[r²SCAN+rVV10] I41/amd Sn(101) on P42/mnm Ti2N(110): work of separation = 3.59 J/m², shortest interfacial contact distance = 2.81 angstrom, contact potential difference = 0.763 eV
[r²SCAN+rVV10 with HSE06 band edges] Fd-3m SrPd2(111) on C2/m In2Ge2O7(110) (remark: this method failed a lab check: a barrier's change between two metals on one substrate): Schottky barrier to the conduction band = -0.0259 eV, Schottky barrier to the valence band = 3.90 eV
[r²SCAN+rVV10] film of orthorhombic W2C (101) on trigonal BaMg2Sb2 (10-11) (remark: this method failed a lab check: work of separation): work of separation = 1.87 J/m²
[r²SCAN+rVV10] P-3m1 MgBr2(0001) on P21/c HfO2(10-1): work of separation = 0.275 J/m², shortest interfacial contact distance = 2.94 angstrom, potential step due to the interface dipole = -0.648 eV
[r²SCAN+rVV10] film of orthorhombic KO (110) on cubic Ge (110): work of separation = 0.787 J/m², shortest interfacial contact distance = 1.91 angstrom, potential step due to the interface dipole = -3.66 eV
[r²SCAN+rVV10] film of cubic TiN (100) on antifluorite Be2C (111) (remark: this method failed a lab check: work of separation): work of separation = 0.944 J/m²
[a dielectric-dependent hybrid + SOC] β-Al0.75Ga1.25O3–β-Ga2O3 heterointerface (substrate: β-Al1.25In0.5Ga0.25O3(001)): conduction band offset Ec(second layer) − Ec(first layer) = -0.617 eV, calculated band gap of the first layer = 5.61 eV, calculated band gap of the second layer = 4.97 eV
[r²SCAN+rVV10] Fm-3m LaBi(100) on R-3 Y6WO12(11-20) (remark: this method failed a lab check: work of separation): work of separation = 1.03 J/m²
[r²SCAN+rVV10] film of rhombohedral Al2O3 (01-12) on tetragonal BaO2 (110): work of separation = 1.11 J/m², shortest interfacial contact distance = 1.84 angstrom, potential step due to the interface dipole = 2.70 eV
[r²SCAN+rVV10] Fm-3m ThSe(100) on P4/nmm ZrSiSe(001): work of separation = 0.706 J/m², shortest interfacial contact distance = 3.00 angstrom, contact potential difference = -2.00 eV
[r²SCAN+rVV10] W (110) on top of NaTaO3 (010): interfacial separation = 2.30 angstrom
[r²SCAN+rVV10] film of bcc Na (110) on B2 VTc (110): work of separation = 1.45 J/m², shortest interfacial contact distance = 2.93 angstrom, contact potential difference = -1.92 eV
[r²SCAN+rVV10] film of cubic InP (110) on cubic SrZrO3 (110): work of separation = 1.33 J/m², shortest interfacial contact distance = 2.13 angstrom, potential step due to the interface dipole = 1.35 eV
[r²SCAN+rVV10 with HSE06 band edges] Fm-3m Ba2MgWO6(110) on R3c BiFeO3(11-20): valence band offset Ev(film) − Ev(substrate) = -1.06 eV, conduction band offset Ec(film) − Ec(substrate) = -0.147 eV
[r²SCAN+rVV10] P63/mmc Ti2AlC(0001) on Fm-3m K2Pt(111) (remark: this method failed a lab check: work of separation): work of separation = 1.96 J/m²
[r²SCAN+rVV10] film of orthorhombic Sr3P4 (110) on tetragonal BaCu2O2 (001): work of separation = 1.29 J/m², shortest interfacial contact distance = 2.14 angstrom, potential step due to the interface dipole = 0.743 eV
[r²SCAN+rVV10] film of spinel Mg2GeO4 (110) on cubic SrZrO3 (110): work of separation = 3.22 J/m², shortest interfacial contact distance = 1.78 angstrom, potential step due to the interface dipole = 1.15 eV
[r²SCAN+rVV10] P63/mmc La(0001) on Fm-3m BaF2(111): shortest interfacial contact distance = 2.55 angstrom, potential step due to the interface dipole = 1.74 eV
[r²SCAN+rVV10 with HSE06 band edges] cubic BP (110)/stannite Ag2ZnSnS4 (001) heterojunction: valence band offset Ev(film) − Ev(substrate) = -0.689 eV, conduction band offset Ec(film) − Ec(substrate) = -0.0636 eV
[r²SCAN+rVV10] vertical Bi2Te3/In2Se3-tet heterostructure of monolayers: interface binding energy = 12.6 meV/Å², interlayer spacing = 3.59 angstrom, interface dipole barrier = 0.000273 eV
[r²SCAN+rVV10 with HSE06 band edges] perovskite NdGaO3 (001)/cubic Ba2MgWO6 (110) heterojunction (remark: 4f levels left out): valence band offset Ev(film) − Ev(substrate) = 0.269 eV, conduction band offset Ec(film) − Ec(substrate) = 1.65 eV
[r²SCAN+rVV10] film of hexagonal MoS2 (0001) on tetragonal BaTiO3 (100): work of separation = 0.530 J/m², shortest interfacial contact distance = 2.83 angstrom, potential step due to the interface dipole = -0.284 eV
[r²SCAN+rVV10] film of TiSi2 (010) (Cmcm) on rhombohedral Bi2Se3 (0001): shortest interfacial contact distance = 2.55 angstrom, potential step due to the interface dipole = -0.858 eV
[r²SCAN+rVV10] film of rhombohedral Y6WO12 (01-12) on tetragonal PtS (110): work of separation = 1.16 J/m², shortest interfacial contact distance = 2.00 angstrom, potential step due to the interface dipole = -1.82 eV
[r²SCAN+rVV10 with HSE06 band edges] tetragonal MgF2 (110)/zircon-type HfSiO4 (100) heterojunction: valence band offset Ev(film) − Ev(substrate) = -1.54 eV, conduction band offset Ec(film) − Ec(substrate) = 0.799 eV
[r²SCAN+rVV10] film of tetragonal YSi2 (001) on orthorhombic BaPdS2 (010): shortest interfacial contact distance = 2.19 angstrom, potential step due to the interface dipole = 1.56 eV
[r²SCAN+rVV10] film of cubic ZrN (100) on fcc Au (111), fit 2: work of separation = 2.16 J/m², shortest interfacial contact distance = 2.81 angstrom, contact potential difference = -3.05 eV
[r²SCAN+rVV10 with HSE06 band edges] hexagonal InN (11-20)/cubic AlAs (110) heterojunction: valence band offset Ev(film) − Ev(substrate) = -0.902 eV, conduction band offset Ec(film) − Ec(substrate) = -2.20 eV
[r²SCAN+rVV10] film of hexagonal WC (10-10) on orthorhombic SrHfO3 (010): shortest interfacial contact distance = 2.26 angstrom, potential step due to the interface dipole = 1.34 eV
[r²SCAN+rVV10] film of ZrSi2-type HfGe2 (021) on rhombohedral NaTmS2 (10-14) (remark: this method failed a lab check: work of separation): work of separation = 0.544 J/m²
[r²SCAN+rVV10 with HSE06 band edges] R-3m PtTe(0001) on Fm-3m Na2Se(111) (remark: this method failed a lab check: a barrier's change between two metals on one substrate): Schottky barrier to the conduction band = 2.31 eV, Schottky barrier to the valence band = 0.642 eV
[r²SCAN+rVV10] double-layer MgAl2Se4: layer-breathing force constant per unit area (Kz) = 38.8 GPa/nm, ks = 10.0 GPa/nm, interlayer gap between outermost atomic planes = 3.35 angstrom